First-principles data

| compound | system | functional | remark | classical (Franck-Condon) emission energy for radiative electron capture at charge -1 [eV] | vertical photoionization energy for electron emission from charge state -2 [eV] |
|---|---|---|---|---|---|
| m-hafnia | Fe_Hf, total magnetic moment 5 μB for q = -1 and 4 μB for q = -2 | DFT-r2SCAN | such energies were too low in their lab check | 0.65 | 2.29 |